Computed values

DFT (r2SCAN) gives tetragonal MnNi5 [P4/mmm] (remark: not the ground state) a lowest Γ-point phonon frequency excluding acoustic modes (imaginary reported as negative) of 110.6 cm-1.
SevenNet-0 (machine-learned potential) predicts that tetragonal IrIn2 [I4/mcm] has a lowest Γ-point phonon frequency excluding acoustic modes (imaginary reported as negative) of 46.90 cm-1.